DFT results

We ran DFT-r2SCAN on an O atom (of a hydroxyl; neighbours Ga at 1.87 Å (which has 4 O), Ga at 1.96 Å (5 O); H at 0.986 Å; 0.99 Å from the defect) at interstitial H (charge -1; as a hydroxyl; nearest metals Ga at 2.5 Å, Ga at 2.5 Å, Ga at 2.7 Å, Ga at 2.9 Å and Ga at 3.1 Å) in amorphous Ga2O3 (remark: such values missed their lab check; a learned potential made the glass; metals trap two of the electrons) and found that its C_Q (e²qQ/h) of ¹⁷O is 8.02 MHz and its EFG tensor asymmetry is 0.40.
We ran r²SCAN ΔSCF on r²SCAN+rVV10 geometries on a C atom (bonded to H, 2 C and Ru; one of 4 alike) of intact adsorbed Ru(EtCp)2 on pristine Mo(110) (adsorbed at a surface density of 0.89 × 10¹⁴ per cm²) (remark: not checked against measurements; partly dissociated, with a bond stretched by over 18%; a charge-transfer final state, so the main line may lie higher) and found that its core-level C 1s binding-energy shift (relative to C bonded to H, 2 C and Ru in gaseous Ru(EtCp)2, a mean over 4 such atoms, after adding the adsorbate-free surface's work function) is -0.52 eV and its final-state (screening) part of the C 1s shift (relative to C bonded to H, 2 C and Ru in gaseous Ru(EtCp)2, a mean over 4 such atoms, after adding the adsorbate-free surface's work function) is -2.05 eV.
When the Ta–Si complex (Ta_Hf–Si_Hf) in polar orthorhombic hafnium(IV) oxide [#29] (ground-state structure at each charge state q) is calculated with DFT-r2SCAN (remark: the supercell may bias an open shell's anisotropy; not checked against measurements), the lowest eigenvalue of the elastic dipole tensor in charge state -2, with the Fermi level at the VBM (positive for lattice expansion) is 1.6 eV, the intermediate principal double-force moment of the defect (elastic dipole, positive = expansive), charge -2, Fermi level at the top of the valence band is 7.9 eV and the highest elastic dipole principal value for the defect with charge -2, Fermi level at the top of the valence band (expansion positive) is 14.3 eV.
We ran DFT-r2SCAN on an In atom (with a share of the trapped electrons; neighbours O at 2.13, 2.15 and 2.24 Å; nearest metal Zn at 3.20 Å; 1.56 Å from the defect) at an O vacancy (charge 0; the missing O was bonded to 3 In; nearest metals In at 1.6 Å, In at 2.0 Å, In at 2.4 Å, Zn at 3.1 Å and In at 3.5 Å) in amorphous InZnO_x (In/Zn = 2/1) (remark: not checked against measurements; a learned potential made the glass; with the core hole its sign may differ) and found that its In 1s XPS binding energy shift (initial-state approximation) referenced to the mean of all In sites in the defect-free film is 0.49 eV and its initial-state In 1s core-level binding energy shift relative to the same atom in the defect-free structure is 1.01 eV.
When the reaction IrCl(CO)3* → IrCl(CO)2* + CO* on Al/Ir-terminated IrAl(110) precovered with 3.9 C2H5 per nm² (periodic surface cell of 1.02 square nanometres) is calculated with rev-vdW-DF2 (remark: this method missed its lab check on clean surfaces' barriers; any barrier to entering the layer is left out), the saddle-point energy with respect to the gaseous reactant is -2.54 eV.
When a freestanding 0.84 nm thick membrane with (10-10) surface orientation, made of molybdenum monophosphide [#187] (asymmetric slab of 6 atomic layers, ordered O adlayer (9.7 atoms/nm²) on the P-terminated top surface) is calculated with RPBE on rescaled r²SCAN geometries (remark: this method missed its lab check on elements' work functions), the average work function of the top and bottom surfaces is 5.37 eV.
When an O atom (bonded to 3 In and 1 Zn; 3.07 Å from the defect) at interstitial H (charge -1; as a hydroxyl; nearest metals In at 2.6 Å, Zn at 2.6 Å, Zn at 2.6 Å, In at 2.7 Å and In at 2.8 Å) in amorphous multicomponent oxide with In, Ga and Zn cations in a mole ratio of 2:1:2 is calculated with LAK on r²SCAN geometries (remark: such values missed their lab check; a learned potential made the glass; it may ionize in a larger cell; metals trap two of the electrons, and in HSE06 such forms are almost never as stable as charge +1), the C_Q (e²qQ/h) of ¹⁷O is -2.44 MHz.
When Na on Mg's site next to Ti on Mg's site in MgO [Fm-3m] (in its lowest form at each charge) is calculated with DFT-HSE06 (remark: not checked against measurements), the relaxation volume of the defect with charge 0 is 6.0 Å3.
We ran DFT-r2SCAN on the vacancy–Mn complex (V_N–Mn_Ga) in gallium mononitride (net spin moment: 4 μB for charge +1, 5 μB for charge 0, metastable defect configuration for charge +1) (remark: such values missed their lab check) and found that its emission FWHM at 0 K for electron capture in charge state +1 is 0.40 eV.
When a Ga atom (bonded to 5 O at 1.83 to 2.13 Å) in amorphous In-Ga-Zn oxide (In:Ga:Zn = 2:1:3) (defect-free, quenched sample 6) is calculated with DFT-r2SCAN (remark: such values missed their lab check; a learned potential made the glass), the ⁷¹Ga quadrupole coupling constant (C_Q) is -22.5 MHz and the EFG tensor asymmetry is 0.30.
When an N atom (in N2, which has no bond to the surface; bonded to N; accepting an H bond from O; one of 2 alike) of reacted N2O (split into N2 (with no bond to the surface) and O (on Si)) on Si0.5Ge0.5(100), with OH on each dimer's Si and H on its Ge, on alternate sides of the row (coverage 0.82 per nm²) is calculated with HSE06 ΔSCF on r²SCAN+rVV10 geometries (remark: one random arrangement of the alloy; other products may be lower; less sure, as electrons probably drifted into a level that the hole pulls down; a charge-transfer final state, so the main line may lie higher), the N 1s core-level binding energy (CLBE, from the surface's pre-adsorption vacuum level, aligned to one measured peak) is 406.14 eV.
We ran DFT-HSE06 on an O vacancy near the interface of HfO2/SiO2 on Si(110) (in SiO2 (amorphous), 0.2 Å away from its boundary with the upper (110) side of the Si slab, interface no. 1, site with 2-fold silicon coordination) (remark: one site in one model; one charge is only metastable; not converged with the cell's size; this method missed its lab check) and found that its thermodynamic charge-state transition energy (-1/-2) from the top of the silicon valence band is 1.33 eV, its (-1/-2) charge transition level below the CBM of Si is -0.20 eV, its thermodynamic charge-state transition energy (-1/-2) measured from the valence band top of amorphous SiO2 is 4.87 eV, its E_CBM(a-SiO2) − ε(-1/-2) is 2.60 eV, its thermodynamic charge-state transition energy (-1/-2) measured from the valence band top of amorphous HfO2 is 4.18 eV and its E_CBM(a-HfO2) − ε(-1/-2) is 1.37 eV.
When an O atom (bonded to 4 In; 2.98 Å from the defect) at interstitial H (charge +1; as a hydroxyl; nearest metals Ga at 2.4 Å, In at 2.6 Å, In at 2.7 Å, In at 2.8 Å and In at 3.1 Å) in amorphous InGaO_x (In/Ga = 3/1) is calculated with HSE06 on r²SCAN geometries (remark: such values missed their lab check; a learned potential made the glass), the C_Q (e²qQ/h) of ¹⁷O is 2.91 MHz.
When crystalline InAlP2 (P-4m2) with 3.4×10²⁰ cm⁻³ of Ge impurities at 3.12% In-site occupancy (long-range-ordered alloy, regularly spaced neutral dopants, constrained to the pristine r2SCAN cell, no SO coupling) is calculated with TASK on r²SCAN geometries (remark: not checked against measurements), the Ge contribution to the conduction band minimum is 4.5 % and the difference in conduction band edge energy between spin channels (minority minus majority) is 0.029 eV.
We ran r²SCAN with half a core hole on an O atom (neighbours Zn at 1.98 Å (which has 4 O), In at 2.08 Å (5 O), In at 2.13 Å (5 O), In at 2.54 Å (4 O); 3.09 Å from the defect) at an O vacancy (charge 0; the missing O was bonded to 3 In; nearest metals In at 1.9 Å, In at 2.0 Å, In at 2.1 Å, Zn at 2.9 Å and Ga at 3.4 Å) in non-crystalline InGaZnO4 formed by cooling at 3 kelvin per picosecond (smeared by 1 eV, energy axis anchored to the peak position measured for ZnO) (remark: not checked against measurements; a learned potential made the glass) and found that its maximum cross-section σ_max of the 1st of 4 O K-edge absorption peaks is 0.92 Mb, its O K-edge absorption cross section at the 2nd of 4 peaks is 1.05 Mb, its O K-edge XANES peak cross-section (peak 3 of 4) is 0.86 Mb and its cross section at the 4th of 4 maxima in the O K-edge XANES is 0.57 Mb.
We ran DFT-r2SCAN on a Zn atom (bonded to 4 O; 3.31 Å from the defect) at an O vacancy (charge +2; the missing O was bonded to 1 In and 4 Zn; nearest metals Zn at 2.0 Å, Zn at 2.1 Å, Zn at 2.3 Å, In at 2.4 Å and Zn at 3.0 Å) in amorphous InZnO_x (In/Zn = 1/3) (remark: not checked against measurements; a learned potential made the glass; includes a lasting rearrangement of the glass; without the cell's charged background, about 0.2 eV higher per unit of positive charge; with the core hole its sign may differ) and found that its Zn 1s XPS binding energy shift (initial-state approximation) referenced to the mean of all Zn sites in the defect-free film is -0.11 eV and its initial-state Zn 1s core-level binding energy shift relative to the same atom in the defect-free structure is 0.08 eV.
When the H–Mg complex (H_i–Mg_B) in boron nitride [#216] (charge 0, nearly C3v symmetry, local vibrational mode: the only one, mainly a stretch of N-H) is calculated with DFT-r2SCAN, the ω_harm is 3617 cm^-1, the harmonic wavenumber with deuterium substituted for the hydrogen atom of the defect is 2639 cm^-1 and the harmonic vibrational frequency with one ¹⁴N atom 0.99 Å from the defect's H replaced by ¹⁵N is 3610 cm^-1.
When O-site C (C_O) in bixbyite diindium trioxide [#206] (net spin moment: 1 μB for charge +5, 0 μB for charge +4, metastable defect configuration for charge +4) is calculated with DFT-r2SCAN (remark: it has rearranged away from the named sites; one charge is never the lowest (negative U); the same atoms are lower as another defect; an unsure charge correction; this method missed its lab check), the transition level ε(+5/+4) measured from the VBM is 0.67 eV and the transition level ε(+5/+4) measured down from the CBM is 1.00 eV.
We ran DD-PBE0 on amorphous indium zinc oxide (In:Zn = 5:1 in atomic ratio) with interstitial fluorine (site where it relaxes to a fluoride ion in the -1 charge state, d(F–In) = 2.16, 2.24, 2.27 Å, EF = EC, μ_F = ½E(F2)) (remark: a learned potential made the glass; not checked against measurements; one site in one model; includes a lasting rearrangement of the glass) and found that its E_form, charge state -1 is -3.02 eV.
We ran DFT-r2SCAN on the O–Ge complex (O_i–Ge_Al) in α-aluminum(III) oxide [#167] (ground-state structure at each charge state q) (remark: not checked against measurements) and found that its V_rel (q = -3, EF = VBM) is 25.0 Å3, its V_rel (q = -3, EF = CBM) is 1.1 Å3, its ∂E^f/∂ε_biax, (001) plane, tensile ε > 0, q = -3, EF = VBM is -950 meV/%, its dE_f/dε for uniaxial stress ∥ [100] (ε > 0 in tension, q = -3, EF = E_VBM, min. over orientations) is -367 meV/% and its formation energy change per unit tensile strain under [100] uniaxial stress, highest value over orientations, q = -3, EF at the valence band maximum is -308 meV/%.
When an isolated In adatom on Ir(100) is calculated with transition-state theory on PBEsol with r²SCAN+rVV10's prefactor (remark: the same calculation in r2SCAN+rVV10 missed its lab check on barriers), the single-path hopping rate in the most favorable direction at 25 °C is 640 s⁻¹, the single-path hopping rate in the most favorable direction at 100 °C is 59000 s⁻¹, the single-path hopping rate in the most favorable direction at 250 °C is 1e+07 s⁻¹ and the single-path hopping rate in the most favorable direction at 400 °C is 1.8e+08 s⁻¹.
We ran rev-vdW-DF2 on r²SCAN+rVV10 geometries on the reaction Si-N + H2S → Si-SH + H-N of one molecule with one Si-N bond in non-crystalline Si2N2O (one reaction site chosen for its low-lying saddle point, scissile bond 1.72 Å, target Si with a first shell of 1 O and 3 N, leaving N shared by 3 Si at 87° and 122° to the scissile bond) (remark: barely checked against measurements; a learned potential made the glass; probably about 0.2 eV too low, to judge by coupled cluster on molecules; the attacked bond doesn't fully break) and found that its ETS (vs. free gas + empty glass) is 1.17 eV and its barrier height from the molecule's lowest-energy configuration adjacent to the bond is 0.79 eV.
When initially clean Si(111)-(2×2) adatom–rest-atom surface after adsorption of 5.2 Cl atoms per nm² (in-plane supercell area: 1.53 nm2) is calculated with HSE06//r²SCAN+rVV10 (remark: a rebuilt layer, which a real surface needn't reach; r2SCAN+rVV10 missed its lab check on level shifts), the surface-modification-induced change in vacuum level relative to the electrostatic potential at the slab center is 0.78 eV.
We ran r²SCAN ΔSCF on the O–Hf complex (O_N–Hf_Si) in β-trisilicon tetranitride (charge +1, on the N site with 3 Si at 1.73 Å, atom: Hf with 4 N at 1.97 to 2.76 Å and 1 O at 2.04 Å, part of the defect) (remark: such values missed their lab check, which had only other elements; the frozen core may make Hf's shifts 10 to 20% too large) and found that its Hf 4f XPS chemical shift vs. Hf on the Si site (q = 0) is 1.17 eV, its Hf 4f initial-state CLS vs. Hf_Si (q = 0) is 1.17 eV and its core-hole screening contribution to the Hf 4f binding-energy shift with respect to substitutional Hf_Si with charge 0 is 0.00 eV.
We ran r²SCAN on r²SCAN+rVV10 geometries on an O atom (in C12H9Co2O6; bonded to C, and to Ru of the surface; O-C 1.28 Å, O-surface Ru 2.11 Å) of reacted dicobalt hexacarbonyl tert-butylacetylene (split into C12H9Co2O6 (on O and Ru) and H (on Ru)) on (2×2)-O/Ru(0001) (0.25 ML, hcp hollow) (adsorbed at a surface density of 0.57 × 10¹⁴ per cm²) (remark: other products may be lower) and found that its Bader charge on O in the ground state is -1.13 e, its atoms-in-molecules (AIM) charge on O with the core vacancy present and its charge counted is -0.73 e and its gain in QTAIM electron population of the adsorbate due to the core hole (exaggerates the charge transfer) is 0.74.
When dipalladium silicide [#189] (Fe2P-type, uniaxial tension along [2-1-10], other stress components relaxed) is calculated with DFT-r2SCAN, the volume strain εV in tension at ε = 13.8% is 2.7 %, the volume strain εV in tension at ε = 14.3% is 2.7 %, the volume strain εV in tension at ε = 15% is 2.7 % and the volume strain εV in tension at ε = 17.5% is 2.6 %.
We ran PBEsol on HSE06 geometries on Cl on O's site next to Ta on Zr's site in monoclinic ZrO2 [P21/c] (charge +1, spin 1/2, on the O site with 3 Zr at a mean 2.09 Å, about C1 symmetry, nucleus: Zr with 7 O at 2.05 to 2.26 Å, 3.49 Å from the atom with the most spin) and found that its N↑ − N↓ in the atom's Voronoi cell is 0.014 electrons.
When Zn migration by the vacancy mechanism in OsAl [Pm-3m] (on Al's site, paired with a vacancy of Al) is calculated with DFT-r2SCAN, the net Bader charge of the Zn atom in the transition state is 0.41 e, the magnetic moment of Zn at the transition state is 0 μ_B, the transition-state relaxation volume is 1.1 Å3, the shortest Zn-Os interatomic distance at the saddle point is 2.57 Å and the shortest Zn-Al interatomic distance at the saddle point is 2.95 Å.
When an ordered alloy with Hf on 1 of 8 Ti sites in TiN [Fm-3m] (neutral Ti7HfN8 cell of symmetry Fm-3m) is calculated with RPBE, the average cell edge a reduced to the host unit cell is 4.319 Å.
We ran PBEsol ΔSCF on r²SCAN+rVV10 geometries on a C atom (in C8H13Pt; bonded to 3 C and Pt) of the adsorbed product of the step Pt(MeCp)Me3 → Pt(MeCp)Me2* + Me* on pristine Rh(111) (adsorbed at a surface density of 1.01 × 10¹⁴ per cm²) (remark: its lab check passed, but had no case like this; the product may have lower forms; a charge-transfer final state, so the main line may lie higher) and found that its C 1s core-level binding energy (CLBE, Fermi-level reference, aligned to one measured peak) is 284.09 eV.
When an O vacancy near the SiO2/Si0.5Ge0.5(001) interface, with Si0.5Ge0.5 strained to Si (5.7 Å into the amorphous SiO2 from interface 1, total charge +1, reaction: Si-H-Si → Si-Si + H on a nearby anion) is calculated with HISS + transition-state theory with a kT/h prefactor (remark: one path at one site in one model; not checked against measurements), the log10 of the zero-point-energy-corrected forward reaction frequency in Hz (s⁻¹) at 125 °C is -21.3 and the log10 of the zero-point-energy-corrected forward reaction frequency in Hz (s⁻¹) at 400 °C is -7.1.
We ran r²SCAN+rVV10 on the etch step (*O)3SiH + HF(g) + H2O(g) → (*O)2SiHF + *OH + H2O(g) (HF breaking the Si-O back bond, with H2O as the proton's relay) on α-cristobalite SiO2(101) with 4.9 Si-H per nm² (1.63 nm² cell) and found that its Si-F distance at the transition state (a bond that the reaction forms) is 1.75 Å, its O-H bond length at the saddle point, shorter of two new bonds is 1.01 Å, its O···H distance in the TS, longer of the two bonds that form is 1.27 Å, its fluorine–hydrogen separation in the transition state for the bond that breaks is 1.54 Å, its oxygen–hydrogen separation in the transition state for the bond that breaks is 1.17 Å and its silicon–oxygen separation in the transition state for the bond that breaks is 1.79 Å.